First-principles data

* Fm-3m GeTe(111) on R-3 SbI3(0001): r2SCAN+rVV10 work of separation 0.31 J/m², shortest distance across 3.39 Å, interface dipole 0.19 eV
* monolayer arsenene on ZrSiSe: r2SCAN+rVV10 unrelaxed work of separation 0.261 J/m², spacing 3.409 Å, work function of the contact 4.888 eV, change of vacuum level on adding the sheet 0.065 eV
* TaSe₂ contact to monolayer h-BN: r2SCAN+rVV10 unrelaxed work of separation 0.272 J/m², spacing 3.453 Å, work function of the contact 5.607 eV, change of vacuum level on adding the sheet -0.180 eV
* interstitially incorporated Ni at the SiO₂/Si(001) boundary, graded interface structure, incorporated dose: 1.69x10^14 at/cm2: r2SCAN (remark: an idealized interface; this method failed its lab check) segregation energy (from the interior of Si) -0.18 eV, potential step from the dopant (rise of SiO2's bands against Si's) -0.01 eV
* cubic CuCl(110)/tetragonal CuAlS₂(110) heterojunction: r2SCAN+rVV10 (remark: this method missed its lab check) valence offset (film less substrate) 0.29 eV, conduction offset (film less substrate) -1.06 eV
* film of fluorite CaF₂(110) on cubic Ir(110): r2SCAN+rVV10 (remark: this method missed its lab check) static permittivity of the film's bulk crystal along the normal 7.05, electronic permittivity of the film's bulk crystal along the normal 2.20
* interface of In₀.₉₃₇₅Ga₀.₀₆₂₅As₀.₃₇₅Sb₀.₆₂₅ with InₓGa₁₋ₓSb (x = 0.5625) grown on In₀.₅₆₂₅Ga₀.₄₃₇₅Sb(001): HSE06 + spin-orbit coupling (remark: a layer has next to no gap) electron barrier from the first layer into the second 0.336 eV, hole barrier from the first layer into the second -0.146 eV, calculated first layer's gap -0.015 eV, calculated second layer's gap 0.174 eV
* Ta₀.₆Pr₀.₄O₂.₁/4H-SiC: r2SCAN with hybrid band edges (remark: a learned potential made the glass; this method failed a lab check: barrier for electrons; 4f levels left out) electron barrier 0.282 eV
* Nb(110) coating on Zr-ended orthorhombic perovskite-structured SrZrO₃(101): r2SCAN+rVV10 spacing 1.74 Å
* film of 413 MAX phase AlTi₄N₃(0001) on cubic Ba₂MgWO₆(111): r2SCAN+rVV10 shortest distance across 2.04 Å, interface dipole 4.00 eV
* TiAl(101) coating on valentinite-structured Sb₂O₃(100): r2SCAN+rVV10 spacing 2.13 Å
* tetragonal ZnGeAs₂(110)/cubic CdS(110) heterojunction: r2SCAN+rVV10 with HSE06 band edges valence offset (film less substrate) 1.45 eV, conduction offset (film less substrate) 0.36 eV
* HfSiO₄ with a crystalline HfMoC₂ overlayer, interfacial oxygen 2 nm⁻²: r2SCAN (remark: a learned potential made the glass; this method failed its lab check) effective work function 5.481 eV
* B₀.₈Ti₀.₂O₁.₃₇N₀.₁₅/Si: r2SCAN with hybrid band edges (remark: a learned potential made the glass; this method failed its lab check) electron barrier 1.487 eV, hole barrier 4.179 eV
* TiSe₂ contact to monolayer phosphorene: r2SCAN+rVV10 unrelaxed work of separation 0.306 J/m², spacing 3.375 Å, work function of the contact 5.504 eV, change of vacuum level on adding the sheet -0.298 eV
* P42/mnm MnF2(100) on P-4m2 AlInP2(112) [zincblende (110)]: r2SCAN+rVV10 with HSE06 band edges valence offset (film less substrate) -1.56 eV, conduction offset (film less substrate) 1.07 eV
* interface of BaSnₓTi₁₋ₓO₃ (x = 0.75) with LaGaₓSc₁₋ₓO₃ (x = 0.25) grown on LaGa₀.₂₅Sc₀.₇₅O₃(001): a dielectric-dependent hybrid + spin-orbit coupling hole barrier from the first layer into the second -0.202 eV, calculated first layer's gap 4.642 eV, calculated second layer's gap 6.390 eV
* HfO₂ with a CaTi overlayer: r2SCAN (remark: a learned potential made the glass) work function of the parted electrode 2.845 eV, unrelaxed work of separation 3.063 J/m²
* cubic Mg₂Sn(110)/tetragonal AgInSe₂(101) heterojunction: r2SCAN+rVV10 with HSE06 band edges valence offset (film less substrate) 1.50 eV, conduction offset (film less substrate) 0.66 eV
* Al₀.₇Ta₀.₃O₁.₈/GaN: r2SCAN with hybrid band edges (remark: a learned potential made the glass; this method failed a lab check: barrier for electrons) electron barrier 2.195 eV
* interface of BaTiₓGe₁₋ₓO₃ (x = 0.75) with BaₓCa₁₋ₓHfO₃ (x = 0.5) grown on BaTi₀.₇₅Ge₀.₂₅O₃(001): a dielectric-dependent hybrid + spin-orbit coupling hole barrier from the first layer into the second 0.534 eV, calculated first layer's gap 3.346 eV, calculated second layer's gap 5.885 eV
* InGaP₂(001) contacted by TaSn₂: r2SCAN interface energy 0.73 J/m²
* film of rhombohedral Bi(011̄2) on monoclinic ZrO₂(111̄): r2SCAN+rVV10 (remark: this method failed a lab check: work of separation) work of separation 0.47 J/m²
* Ru(0001) on C(001) (diamond structure): r2SCAN+rVV10 with HSE06 band edges electron barrier 4.50 eV